First-principles data

r2SCAN+rVV10 gives Si2H6 adsorbed on bare Ru(0001) (coverage 0.99 per nm², reacted: split into Si2H2 (on Ru) and 4 × H (on Ru), 4 Si-H bonds opened) a change in work function on adsorption (ΔΦ) of -0.39 eV.
DFT-PBEsol predicts that AuTe2Cl (space group Cmcm) (r2SCAN structure, axes a < c < b) (remark: without dispersion, so weakly bound layers or chains may lie too far apart; its Fermi surface is small, so slight doping could change this greatly) has a ballistic conductance per unit area across the (001) plane of 0.0510 ×10¹⁵ S/m², a ballistic conductance per unit area across the (100) plane of 0.0596 ×10¹⁵ S/m², a ballistic conductance per unit area across the (010) plane of 0.00735 ×10¹⁵ S/m², a ballistic conductance per unit area across the (110) plane of 0.0566 ×10¹⁵ S/m², a ballistic conductance per unit area across the (101) plane of 0.0618 ×10¹⁵ S/m² and a ballistic conductance per unit area across the (011) plane of 0.0417 ×10¹⁵ S/m².
DFT-r2SCAN gives an O atom (bonded to 1 In and 2 Ga; 3.37 Å from the defect) at an O vacancy holding one H (charge -1; as H on metal; the missing O was bonded to 3 In and 1 Zn; nearest metals Zn at 1.6 Å, In at 1.9 Å, In at 2.4 Å, In at 2.4 Å and Ga at 3.5 Å) in amorphous InGaZnO4 (a-InGaZnO4) (remark: not checked against measurements; a learned potential made the glass; metals trap two of the electrons, and in HSE06 such forms are almost never as stable as charge +1; without the cell's charged background, about 0.2 eV higher per unit of positive charge; with the core hole its sign may differ) an initial-state O 1s binding energy relative to the average for oxygen in the defect-free film of 0.02 eV and an initial-state chemical shift of the O 1s XPS binding energy from the same atom's defect-free value of -0.15 eV.
ωB97X-D3(BJ) gives an intermediate of the gas-phase ligand exchange ScCp3 + Al(CH3)3 → Sc(CH3)Cp2 + Al(CH3)2Cp (singlet, with both the old and the new bonds) a r(Al–C) for the bond made in the reaction of 2.17 Å and a Mayer bond order of the Al–C bond formed in the reaction of 0.77.
LAK + Boltzmann transport with a constant mean free path predicts that LaPdGa6 (space group P4/mmm) (r2SCAN structure) (remark: the same calculation in r2SCAN missed its lab check; so anisotropic that a polycrystal's value can lie far from the mean) has an initial slope dρ_H/dB of the ordinary Hall resistivity for B ∥ a at 295 K (negative if electron-like) of 9.06 ×10⁻¹⁰ m³/C, an ordinary Hall coefficient R0 in the low-field limit (T = 295 K, H ∥ c, negative for electrons) of 4.44 ×10⁻¹⁰ m³/C and an orientationally averaged weak-field ordinary Hall coefficient at 295 K of 7.52 ×10⁻¹⁰ m³/C.
DFT-r2SCAN gives Hf on Si's site next to interstitial H in alpha-quartz SiO2 (space group P3221) (net spin 1 μB at charge 0 and 0 μB at charge -1, in a metastable form at charge -1) (remark: one charge is never the lowest (negative U); one vibration describes it poorly; such values missed their lab check) a Huang–Rhys factor on the q = 0 potential energy surface, starting from the q = -1 structure of 76, an effective mode energy in charge state 0, one-dimensional 0/-1 configuration coordinate of 21 meV, a Huang–Rhys factor on the q = -1 potential energy surface, starting from the q = 0 structure of 73, an effective mode energy in charge state -1, one-dimensional 0/-1 configuration coordinate of 24 meV, an emission FWHM at 0 K for electron capture in charge state 0 of 0.58 eV and an emission bandwidth at 0 K for hole capture by a center of charge -1 of 0.58 eV.
ωB97X-D3(BJ) gives an intermediate in the gas-phase formation of PtH(SiH3)Cl2(CO) from PtCl2(CO) and SiH4 via oxidative addition (singlet, with both the old and the new bonds) an entropy difference ΔS vs. free reactants (298 K, 1 bar) of -129.6 J/(mol K) and a Hirshfeld fragment charge (first reactant) of -0.12 e.
r2SCAN ΔSCF on r2SCAN+rVV10 geometries gives a C atom (in C10H14CuO4; bonded to H and 2 C, and to Mo of the surface) of the adsorbed product of the step Cu(acac)2 → Cu(acac)* + acac* on uncovered (110) face of molybdenum (coverage 0.89 per nm²) (remark: its lab check passed, but had no case like this; the product may have lower forms) a C 1s core-level binding energy (CLBE, Fermi-level reference, aligned to one measured peak) of 284.17 eV.
unimolecular rate theory on ωB97M(2)//PBE0-D3(BJ) predicts that gaseous SiCl3OCH(CH2N(CH3)2)(CH3) (10 Pa in 100 Pa of N2) (remark: the same calculation in ωB97M-V missed its lab check on main-group rates; faster routes may be missing) has a log10 k_uni (k_uni in s⁻¹, summed over all one-step decomposition channels) at 100 °C of -18.4, a log10 k_uni (k_uni in s⁻¹, summed over all one-step decomposition channels) at 200 °C of -11.4, a log10 k_uni (k_uni in s⁻¹, summed over all one-step decomposition channels) at 300 °C of -6.9, a log10 k_uni (k_uni in s⁻¹, summed over all one-step decomposition channels) at 400 °C of -3.7 and a temperature at which the total single-step unimolecular decomposition rate constant reaches 0.01 s⁻¹ of 465 °C.
DFT (LDA) gives Al-substituted Pbca HfO2 (antipolar orthorhombic), Al/(all cations) = 6.25%, compensating O vacancy site fraction = 1.56% (stress-free, one quasi-random Hf30Al2O63 cell) (remark: not checked against measurements) an E − E_Pca2_1 of -3.2 meV per formula unit.
DFT-PBEsol gives the V adatom on the C40 VSi2(10-10) slab terminated by a layer of Si atoms (top atoms shifted to the lowest form found in the cut's own cell) (remark: the same calculation in r2SCAN missed its lab check on pure metals' adatoms; its lowest form is Si vacancy plus Si adatom plus V adatom; a lower path may exist; uses lower magnetic states in which it wasn't relaxed; this form of the face wouldn't be stable in equilibrium; the path runs obliquely to this direction) a hopping barrier along [010] of 1.86 eV, an Arrhenius activation energy for diffusion (formation + migration) in direction [010], stoichiometric material at 300 °C of 2.58 eV, a TS energy along [010] relative to the unreconstructed defect of 1.58 eV, a barrier height for migration crosswise to [010] of 1.86 eV, an Ea of diffusion ⊥ [010], formation energy included, stoichiometric crystal at 300 °C of 2.58 eV and a saddle-point energy Esp for jumps transverse to [010], measured from the unreconstructed defect of 1.58 eV.
RPBE predicts that the (V_Ti + Ag_Ti) complex in hexagonal close-packed Ti (in the lowest form on its migration path) (remark: a rival form or path lies close; the same calculation in PBEsol missed its lab check) has a defect relaxation volume of -6.4 Å^3.
transition-state theory with Eckart tunneling on PBE0-D3(BJ)//ωB97X-D3(BJ) gives the gas-phase abstraction Ru(CH2CHCHCH2)(PhEt) + OH → Ru(cyclo[C(CH2CH2)CHCHCHCHCH])(CH2CHCHCH2) + H2O (PhEt: ethylbenzene) (remark: not checked against measurements; overstated, as the saddle lies below the reactants) a common logarithm of the high-pressure limiting rate coefficient in cm³ molecule⁻¹ s⁻¹ at 100 °C of -10.6, a common logarithm of the high-pressure limiting rate coefficient in cm³ molecule⁻¹ s⁻¹ at 200 °C of -11.2, a common logarithm of the high-pressure limiting rate coefficient in cm³ molecule⁻¹ s⁻¹ at 300 °C of -11.6 and a common logarithm of the high-pressure limiting rate coefficient in cm³ molecule⁻¹ s⁻¹ at 400 °C of -11.8.
DFT-r2SCAN predicts that an O atom (neighbours Ga at 1.89 Å (which has 4 O), Ga at 1.92 Å (5 O), Ga at 2.08 Å (5 O), In at 2.30 Å (6 O); 2.45 Å from the defect) at an O vacancy holding two H (charge 0; as two H on metals; the missing O was bonded to 1 In and 2 Ga; nearest metals Ga at 1.9 Å, Ga at 2.0 Å, In at 2.2 Å, In at 3.2 Å and Ga at 3.2 Å) in non-crystalline In-Ga oxide of metal composition In:Ga = 1:1 (remark: such values missed their lab check; a learned potential made the glass; the sign means little, as η is near 1) has a NQCC C_Q for ¹⁷O of -2.95 MHz and an EFG tensor asymmetry of 0.91.
ωB97M-V/SMD//B3LYP-D4 predicts that aqueous-phase scission of the silicon–oxygen bond in Si(OSiH3)2(OH)-OSiH3 (a molecular model for SiO2) by the H2F3⁻ ion (3 further explicit waters, etchant at 1 mol/L, associative path) (remark: this method missed its lab check) has an in vacuo electronic energy contribution to the free energy of activation at 25 °C of -78.7 kJ mol⁻¹, a solvation contribution to the Gibbs free energy of activation (implicit solvent, 25 °C) of 45.5 kJ mol⁻¹, a vibrational zero-point term in the activation Gibbs energy at T = 25 °C of 12.1 kJ mol⁻¹, a thermal enthalpy contribution to the Gibbs free energy of activation at 25 °C of -3.2 kJ mol⁻¹ and an entropy term (-TΔS) of the free energy barrier at 25 °C of 68.2 kJ mol⁻¹.
DD-PBE0 gives an interstitial O2 molecule in amorphous In-Ga-Zn oxide (In:Ga:Zn = 1:4:1) (at a site beside a void where it rests at charge 0 as a triplet O2 molecule, with O bonded to no metal, and O bonded to no metal, Fermi level at the conduction band minimum, against O2 gas) (remark: a learned potential made the glass; not checked against measurements, and a related check on crystals missed; without dispersion; one site in one model) a defect formation energy E^f[X^q] for q = 0 of 1.35 eV, a defect formation energy E^f[X^q] for q = -1 of 0.17 eV and a defect formation energy E^f[X^q] for q = -2 of -1.05 eV.